Within ωB97M-V/SMD//B3LYP-D4, the aqueous cleavage of the Si-O bond of Si(CH2OH)(OH)2-OSiH3 (a cluster model of a low-k film or a silane's monolayer) by water (3 further explicit waters, in pure water, associative path) (remark: this method missed its lab check; the change with temperature is unreliable) is found to have a ΔG‡ at 80 °C (maximum rise in G from the reactants or any prior minimum) of 92.6 kJ mol⁻¹, a common logarithm of the transition-state theory (TST) rate per bond per second in pure water at 80 °C of -0.8, a ΔG‡ at 160 °C (maximum rise in G from the reactants or any prior minimum) of 109.4 kJ mol⁻¹ and a common logarithm of the transition-state theory (TST) rate per bond per second in pure water at 160 °C of -0.2.